DFT results

crystal, space group, method, remark, ratio of bulk modulus to shear modulus, longitudinal sound velocity [km/s], transverse elastic wave velocity v_t [km/s], average acoustic velocity [km/s], Debye temperature T_D [K], minimum lattice thermal conductivity κ_min [W/(m K)], experimental value
PbCl2-type thorium disulfide, -, DFT (r2SCAN), -, 2.59, 4.48, 2.26, 2.54, 267, 0.63, "Debye temperature 380 K (PbCl2 type, calorimetric, derived from heat capacity at 51 to 298 K)"
Ti2IrPd, P4/mmm, DFT (r2SCAN), "metallic, and in good metals electrons carry most of the heat", 2.54, 5.28, 2.69, 3.01, 362, 0.97, -
CaLa2Zn2, P4/mbm, DFT (r2SCAN), "metallic, and in good metals electrons carry most of the heat", 2.42, 3.38, 1.75, 1.96, 189, 0.40, -
C₃Ta₄Zn, No. 194, DFT (r2SCAN), "metallic, and in good metals electrons carry most of the heat", 1.45, 5.89, 3.53, 3.90, 498, 1.3, -
AsGaGeSe, No. 156, r2SCAN+rVV10, -, 1.53, 3.49, 2.06, 2.29, 235, 0.50, -
Ba2HfZrO6, Fm-3m, DFT (r2SCAN), -, 1.60, 6.52, 3.81, 4.22, 513, 1.3, -
Au₄Mg₃Ni, No. 123, DFT (r2SCAN), "metallic, and in good metals electrons carry most of the heat", 3.59, 3.56, 1.61, 1.81, 212, 0.58, -
Co₂Ni₃Pt₃, No. 71, DFT (r2SCAN), "metallic, and in good metals electrons carry most of the heat", 2.54, 4.92, 2.50, 2.80, 359, 1.0, -
Ba2Mn2Bi2O, P63/mmc, r2SCAN+rVV10, -, 1.64, 3.44, 1.99, 2.21, 216, 0.44, -
Ge₂IrMnY, No. 119, DFT (r2SCAN), "metallic, and in good metals electrons carry most of the heat", 1.89, 4.95, 2.76, 3.07, 352, 0.86, -
Ni₃Sc₄Si, No. 25, DFT (r2SCAN), "metallic, and in good metals electrons carry most of the heat", 3.47, 5.41, 2.47, 2.78, 323, 0.87, -
pentavanadium octasulfide, No. 12, DFT (r2SCAN), -, 1.38, 6.08, 3.69, 4.08, 469, 1.1, -